[ωB97X-D3(BJ)] gaseous PdF2⁻, doublet, anion of: palladium difluoride: r(Pd-F) (center to ligand) = 2.019 Å, ∠F–Pd–F = 180 °
[PBE0-D3(BJ)] gaseous PdF2 (remark: spin-orbit coupling is treated only roughly; a ground state's spin is unsure): interatomic distance between the central palladium atom and the fluorine atom of the ligand = 1.864 Å, intrinsic atomic orbital (IAO) charge of the central Pd atom = 1.16 e, net atomic charge of the central palladium atom by Bader partitioning = 1.17 e